DFT results

Formula, Space group, Case, Functional, Remark, Result
beta-Ga2O3, C2/m, "Co on Ga's site, charge 0, on the Ga site with 6 O at 1.94 to 2.07 Å", r2SCAN, "such values missed their lab check, which had only other elements; the ground state's spin is unsure", initial-state Ga 2p binding-energy shift from the perfect crystal (mean over 4 atoms 3.0 Å from the defect's centre) 0.00 eV; initial-state Ga 2p binding-energy shift from the perfect crystal (mean over 5 atoms 3.3 Å from the defect's centre) -0.01 eV; initial-state Ga 2p binding-energy shift from the perfect crystal (mean over 2 atoms 3.4 Å from the defect's centre) 0.05 eV
sapphire (aluminum oxide), -, "substitutional Mo impurity at the Al site, net spin 0 μB at charge -3 and 1 μB at charge -4, in a metastable form at charge -3", HISS, a lower electronic state was found; an unsure charge correction, mass-weighted displacement ΔQ between the charge states (-3/-4) 1.18 amu^½ Å; largest displacement of an atom between the charge states (-3/-4) 0.10 Å
the aqueous cleavage of the Ti-O bond of Ti(OH)3-OTi(OH)3 (a cluster model of TiO2) by OH⁻, -, "no further explicit waters, etchant at 1 mol/L, hydrolysis", r2SCAN-D4/SMD//B3LYP-D4, "this method missed its lab check; the metal has fewer neighbors than in many solids, so may react far more easily than its film; the metal may hold too few waters; with so few waters the barrier may be far off; ωB97M-V's barriers on metals are below measured ones; forms with a further bridge, which can be much lower, were left out", "Gibbs energy barrier at 25 °C (largest rise from the reactants or any minimum reached first) 35.5 kJ/mol; log10 of the Eyring rate per bond in s⁻¹ (25 °C, 1 mol/L of etchant) 6.6"
OH-terminated m-ZrO2(001) (7.5 bridging OH nm⁻²), -, "N atom (in C6H18N3Zr; bonded to 2 C and Zr, and to Zr of the surface) of the adsorbed product of the step O-H* + Zr(NMe2)4 → O-Zr(NMe2)3* + HNMe2, coverage 0.93 per nm²", r2SCAN+rVV10, the product may have lower forms, bond length N-C 1.47 Å; bond length N-Zr 2.20 Å; bond length N-Zr (to the surface) 2.52 Å; height above the adsorbate-free surface's top heavy atom 1.3 Å
amorphous In-Ga mixed oxide with a molar In-to-Ga ratio of 1:2, -, "O atom (bonded to 1 In and 2 Ga at 1.82 to 2.12 Å) (the higher in coupling of 2 such), defect-free, quenched sample 6", HSE06 on r2SCAN geometries, such values missed their lab check; a learned potential made the glass, quadrupole coupling C_Q of ¹⁷O 5.43 MHz
amorphous In-Ga-Zn oxide (In:Ga:Zn = 1:3:6), -, "O atom (neighbours Ga at 1.85 Å (which has 4 O), Ga at 1.86 Å (4 O), Zn at 1.95 Å (4 O); 3.64 Å from the defect) at an O vacancy holding two H (charge 0; as two H on metals; the missing O was bonded to 1 Ga and 3 Zn; nearest metals Ga at 1.6 Å, Zn at 2.1 Å, Zn at 2.2 Å, Zn at 2.7 Å and Zn at 3.4 Å)", HSE06 ΔSCF on r2SCAN geometries, not checked against measurements; a learned potential made the glass, core-level O 1s binding-energy shift (relative to its element's mean in the defect-free film) 0.37 eV
LiRh3, Imm2, -, RPBE + Boltzmann transport, the same calculation in r2SCAN missed its lab check, phonon-limited resistivity at 673 K (along a) 20.6 μΩ cm; phonon-limited resistivity at 673 K (along b) 51.7 μΩ cm; phonon-limited resistivity at 673 K (along c) 32.5 μΩ cm; phonon-limited resistivity at 673 K (averaged over directions) 30.4 μΩ cm
a shorted capacitor of wurtzite Al0.75Sc0.25N (0001) between V(110) electrodes, -, "8 cation planes thick, ordered alloy with zigzag chains of the rarer cation, bcc V strained to fit the film, single domain", r2SCAN+rVV10, not checked against measurements; the electrode is strained by up to 5.3%; an interface reacted, out-of-plane zero-field polarization of the structure in the film's middle (counted from the layered hexagonal structure) 119.9 μC/cm²; electric displacement field in the film's middle 121.5 μC/cm²; out-of-plane strain in the film's middle (relative to the bulk at the same in-plane lattice) 0.4 %
tantalum arsenide, I4_1md, "suspended 1.62 nm diameter [110]-oriented nanowire, 58 atoms per repeat, as Ta29As29, 300 K, current along the wire", RPBE on rescaled r2SCAN geometries, not checked against measurements; partly reconstructed from the ideal cut; a lower structure may have been missed, ballistic conductance (Fermi level shifted by -0.2 eV) 4.92 G₀; ballistic conductance (Fermi level shifted by -0.1 eV) 3.88 G₀; ballistic conductance (Fermi level shifted by +0.1 eV) 3.43 G₀; ballistic conductance (Fermi level shifted by +0.2 eV) 4.09 G₀
"surface step CHCHCHCHCHCCHCH* → CHCHCCHCH* + CHCHCH* on aluminum/copper-terminated η2-CuAl(001), cell axes b < c < a", -, -, harmonic transition-state theory on optB88-vdW//rev-vdW-DF2, the same calculation in rev-vdW-DF2 missed its lab check on barriers; the surface itself rearranges, "log10 of the forward rate constant in s⁻¹ (200 °C) 1.2; log10 of the forward rate constant in s⁻¹ (300 °C) 3.2; log10 of the forward rate constant in s⁻¹ (400 °C) 4.6; log10 of the backward rate constant in s⁻¹ (300 °C, per site at unit coverages) 0.5"
aluminum, Fm-3m, "random substitution of aluminum by magnesium, 5.8 per 100 lattice sites, atoms at rest, averaged over directions", LDA + Kubo-Greenwood on PBEsol geometries, -, residual resistivity 2.4 μΩ cm; residual resistivity per defect concentration 0.42 μΩ cm per % of sites
bare In0.5Ga0.5As (110) substrate, -, "O atom (bonded to Mo) of intact adsorbed MoO2Cl2, coverage 0.69 per nm²", r2SCAN on r2SCAN+rVV10 geometries, "the alloy is an ordered stand-in; less sure, as electrons probably drifted into a level that the hole pulls down", "Bader charge of O (with the core hole, counting its charge) -0.53 e; adsorbate's gain of Bader electrons with the core hole (which overstates the charge transfer) 0.59"
p(2×2) asymmetric-dimer model of clean Si(100), -, "one impact of a neutral 12 eV H atom, incident along the normal, on a line that passes 1.79 Å from Si at the top and 0.84 Å from Si 1.4 Å below the top, slab at 0 K, depths below the host's highest atom, negative above it", r2SCAN molecular dynamics, "one trajectory, not a mean", kinetic energy of the projectile (at 7.4 fs) 9.49 eV; kinetic energy of the projectile (at 8 fs) 10.31 eV; kinetic energy of the projectile (at 17.2 fs) 11.95 eV; kinetic energy of the projectile (at 26.5 fs) 11.70 eV; kinetic energy of the projectile (at 34.7 fs) 10.91 eV; kinetic energy of the projectile (at 44.3 fs) 11.11 eV
the reaction CH3CH2OH* → CH3CH2O* + H* on Ru(0001) precovered with 1.9 (MeCp) per nm², -, 1.59 nm² cell, harmonic transition-state theory on rev-vdW-DF2, this method missed its lab check on clean surfaces' barriers; any barrier to entering the layer is left out, "log10 of the reaction probability per collision from the gas (300 °C, if the layer doesn't block it) -0.6"
oxygen vacancy (V_O) in amorphous indium titanium oxide with In:Ti = 5:1, -, mean over 3 sites with 3 In + 1 Ti around the O site, HSE06, a learned potential made the glass; not checked against measurements, "lowest single-hop barrier (charge +2, the vacancy moves) 0.33 eV"
hydroxylated hexagonal La2O3(0001) (10.0 OH/nm²), -, "O atom (in C4H13HfN2O; bonded to H and Hf; accepting an H bond from O) of the adsorbed product of the step O-Hf(NMe2)3* + H2O → O-Hf(NMe2)2(OH)* + HNMe2 (earlier: Hf(NMe2)4 binds at O-H and loses NMe2 as HNMe2), coverage 0.83 per nm²", r2SCAN on r2SCAN+rVV10 geometries, "one of several forms of this termination; the surface is metastable, as it has a lower form; the product may have lower forms", Bader charge of O (ground state) -1.36 e
adlayer of Cp on Si/Ti-terminated Ti5Si3(0001), -, 1.44 nm² cell, rev-vdW-DF2, "the surface itself rearranges; a forced packing, past saturation", work function (4.9 per nm²) 4.61 eV; mean Bader charge per adsorbate (4.9 per nm²) -0.60 e
monoclinic hafnia, P2_1/c, "complex formed by a substitutional Ti impurity at the Hf site and a F interstitial, charge -2, spin 1/2, about C1 symmetry, nucleus: Ti with 7 O at 1.97 to 2.39 Å, part of the defect and with the most spin", HSE06, "transition-metal guests' couplings missed their lab check; much of the isotropic part may be the PAW potential's error; the orbital term is left out, and may be large", principal ⁴⁷Ti hyperfine value (smallest in size) 16.1 MHz; principal ⁴⁷Ti hyperfine value (middle in size) 34.3 MHz; principal ⁴⁷Ti hyperfine value (largest in size) 74.3 MHz; core-polarization part of the isotropic ⁴⁷Ti hyperfine coupling 60.7 MHz
the reaction Al(dmap)* → Al* + dmap* on Al-terminated θ-CuAl2(001) precovered with 2.7 dmap per nm², -, "1.83 nm² cell, dmap: 1-dimethylamino-2-propoxide", harmonic transition-state theory on r2SCAN+rVV10//rev-vdW-DF2, "the same calculation in rev-vdW-DF2 missed its lab check on clean surfaces' barriers; the surface itself rearranges; the layer rearranges into a higher form than its reference, and a lower one may exist; the search may have missed a lower arrangement of the layer; only an estimate, as no saddle converged; may be too fast, as any rise to the separated fragments isn't counted", log10 of the forward rate constant in s⁻¹ (200 °C) 1.3; log10 of the forward rate constant in s⁻¹ (300 °C) 2.8; log10 of the forward rate constant in s⁻¹ (400 °C) 3.8
surface-fluorinated rutile TiO2(110) with F coverages of 5.2 nm⁻² (terminal) and 5.2 nm⁻² (bridging), -, "etch step *TiF + *O + HF(g) + H2O(g) → *TiF-F + *O-H + H2O(g) (HF splitting its H-F bond over TiF and O, with H2O as the proton's relay), 1.15 nm² cell", rev-vdW-DF2//r2SCAN+rVV10, "not checked against measurements; sensitive to the slab's thickness; the product is barely a minimum; the surface is metastable, as it has a lower form", "reaction energy (from the separated reactants to the adsorbed products, before desorption) 0.12 eV"
platinum, Fm-3m, "isolated 0.68 nm thick (111) slab, 3 atomic layers, with 7.5 N atoms/nm² adsorbed in an ordered layer on the top face", r2SCAN on rescaled PBEsol geometries, not checked against measurements, "adsorption energy per N atom (against ½ N2, negative if bound, without zero-point energy) 0.64 eV"
a-InGaZnO (In:Ga:Zn = 3:2:1), -, "O atom (bonded to 1 Ga and 2 Zn; 3.80 Å from the defect) at an O vacancy (charge 0; the missing O was bonded to 2 In and 1 Ga; nearest metals In at 1.7 Å, In at 1.9 Å, Ga at 2.6 Å, Ga at 3.1 Å and Ga at 3.4 Å)", r2SCAN, such values missed their lab check; a learned potential made the glass, quadrupole coupling C_Q of ¹⁷O 5.51 MHz; field-gradient asymmetry η 0.70
layered hexagonal (held flat) Al0.67Sc0.33N with Mg on 4.17% of the cation sites and Ti on 4.17% of the cation sites, -, "stress-free, one quasi-random Al28Sc16Ti2Mg2N48 cell", r2SCAN, not checked against measurements, energy relative to the wurtzite phase 51.8 meV per formula unit
silicon carbide, P6_3mc, "interstitial Na atom at the Si-type core of the Frank partial of vacancy character, 4H polytype, Burgers vector 1/4[0001], line along ⟨11-20⟩, fault plane (0001), lowest core structure found, one defect per 12.3 Å of line", r2SCAN, this method missed its lab check in Si, "binding energy to the dislocation (positive if they attract, charge +1) 3.73 eV"